Simulation summary

optPBE-vdW run on Pt5Pd2Zn in I4/mmm, Al substituting for Pt (next to 8 Pt and 4 Zn), 1 in 25 finished: mean density of states in a window of roughly ±0.4 eV centred on EF = 0.990 states/eV per atom
rVV10 run on VTeSe₄ in #12, two-dimensional structure, 1L finished: net magnetic moment μ = 0.17 μ_B/atom
vdW-DF-C09 run on Sn₂Cd₂Rb₃Cs in #6 finished: calculated maximum gap around the Fermi energy = 0.240 eV, calculated energy gap between occupied and unoccupied states = 0.240 eV
GGA-PBEsol run on HfBa₂O₄ in #139, substitutional lutetium on the hafnium site, site fraction 1/5 (remark: doubtful) finished: total spin moment per cell = 0.938 Bohr magnetons
GGA-PBEsol run on Co2ZnSi in Fm-3m (remark: without LO-TO splitting) finished: highest Γ-point phonon frequency = 311 1/cm
GAM run on (100) Pt₂IrLa₃ surface in #12, d_slab = 6.9 Å finished: electron work function = 3.22 eV
LDA run on BiLa₂SbTe₂ in #115, substitutional lead on the bismuth site, site fraction 1/4 (remark: doubtful: it includes the strain energy of another functional's geometry) finished: energy of substitution = 0.52 eV
r²SCAN run on NbZrCN in #99, substitutional hafnium on the niobium site (next to 1 C and 5 N), 12.5% Hf substitution finished: mean density of states in a window of roughly ±0.4 eV centred on EF = 0.334 states/eV per atom
r²SCAN run on Sr3Pd8Au in C2/m, neutral Sr-on-Pd antisite (7-fold site), 36-atom cell finished: mean outward NN displacement Δr around the defect = 0.115 Å, maximum atomic displacement in the host lattice = 0.354 Å
r2SCAN+SOC run on Zn₂BaGeSi in #107 finished: mean density of states in a window of roughly ±0.4 eV centred on EF = 0.161 states/eV per atom
GGA-PBEsol run on (100) Al₅NbTi₂ surface in #139, d_slab = 5.9 Å finished: electron work function = 4.34 eV
HSE run on Ga₂S₂Te in #109, substitutional antimony on the tellurium site, site fraction 1/8 finished: energy of substitution = 1.33 eV
PBEsol+DMFT run on NiS₂, (100)-oriented film, approx. thickness 9 Å, O instead of the outermost S finished: calculated band gap = 0.00 eV
GGA-PBEsol run on (112̄0) SrBaNCl surface in #160, d_slab = 7.9 Å finished: surface energy γ = 0.54 J/m2
HSE run on (010) CdMg₂S₃ surface in #43, d_slab = 12.1 Å finished: calculated minimum direct band gap = 3.716 eV
r²SCAN run on Y₄AsTe₃ in #139 finished: heat of formation = -1.63 eV per atom